First-principles data

1. bare Mo(110), ordered monolayer of the phosphonic acid C4H11O3P (R-PO(OH)2 → RPO3H* + ½ H2, R = butyl), 4.77 molecules per nm², 1 per cell: r2SCAN+rVV10 on rev-vdW-DF2 geometries (remark: this kind of calculation missed its lab check; such changes were mostly too negative) change in work function on coating -2.84 eV
2. Al2O3(0001) (α phase, clean surface), ordered monolayer of the carboxylic acid C11H5F17O2 (R-COOH → RCOO* + H*, R = 1H,1H,2H,2H-perfluorodecyl, H* on a surface anion), 2.04 molecules/nm², 2 per cell: BEEF-vdW on rev-vdW-DF2 geometries (remark: this kind of calculation missed its lab check; such changes were mostly too negative; a surface atom has sunk, which raises the work function, and another form may be as low) change in work function on coating (the step in the vacuum level, with no band bending) 0.32 eV
3. clean (-111) surface of monoclinic ZrO2, ordered monolayer of the amine C18H39N (R-NH2 → RNH2*, R = octadecyl), 4.51 molecules/nm², 2 per cell: rev-vdW-DF2 (remark: this kind of calculation missed its lab check; such changes were mostly too negative) change in work function on coating (the step in the vacuum level, with no band bending) -2.45 eV
4. clean (-111) surface of monoclinic HfO2, ordered monolayer of the alcohol C12H26O (R-OH → RO* + H*, R = dodecyl, H* on a surface anion), 2.29 molecules/nm², 1 per cell: BEEF-vdW on rev-vdW-DF2 geometries (remark: this kind of calculation missed its lab check; such changes were mostly too negative) change in work function on coating (the step in the vacuum level, with no band bending) -0.57 eV